| Compound | Symmetry | System | Functional | Remark | DMFT-calculated dc resistivity in the PM phase at 600 K [micro-ohm cm] |
|---|---|---|---|---|---|
| Pt3 V1 | P63/mmc | j: 0.85, double counting: fixed, bands: r2scan, kelvin: 600 | r2SCAN+DMFT at 600 K with J = 0.85 eV and a fixed double counting, paramagnetic, with an assumed rate for phonons | with mostly assumed scattering | 61 |